Calculated properties

| Crystal | System | Functional | Remark | Result |
|---|---|---|---|---|
| a free-standing (111) film of 2 cation layers cut from polar orthorhombic (Pca21) ZrO2 | polar axis c, with 1 × (OH⁻ added on the positive face and H⁺ added on the negative face) per 46 Å² cell | r2SCAN+rVV10 | not checked against measurements | spacing between cation layers 1 and 2 (counted from the polarization's positive face) 2.972 Å |
| unsupported (111) nanosheet comprising 5 cationic layers of m-HfO2 (P21/c) | 49 Å² surface cell, 4 H2O added to each of the top and bottom faces | r2SCAN+rVV10 | not checked against measurements | spacing between cation layers 1 and 2 (counted from the surface, mean of both faces) 2.816 Å; spacing between cation layers 2 and 3 (counted from the surface, mean of both faces) 2.816 Å |
| a free-standing (001) film of 6 cation layers cut from monoclinic (P21/c) Hf0.5Zr0.5O2 | Hf and Zr in alternate planes, with 1 NH3 taken up on each face per 27 Å² cell | r2SCAN+rVV10 | not checked against measurements; sensitive to the arrangement of H | spacing between cation layers 1 and 2 (counted from the face with the higher vacuum level) 2.613 Å; spacing between cation layers 2 and 3 (counted from the face with the higher vacuum level) 2.608 Å; spacing between cation layers 3 and 4 (counted from the face with the higher vacuum level) 2.611 Å; spacing between cation layers 4 and 5 (counted from the face with the higher vacuum level) 2.609 Å; spacing between cation layers 5 and 6 (counted from the face with the higher vacuum level) 2.612 Å |